With PBEsol (partly with r²SCAN force constants) + T-matrix, we obtain for a S atom occupying a C lattice site in 4H-silicon carbide (4H structure, h site of the C sublattice, charge-neutral defect) (remark: not checked against measurements; from a small supercell, whose images affect the defect strongly) a resonant phonon-scattering frequency of 5.9 THz.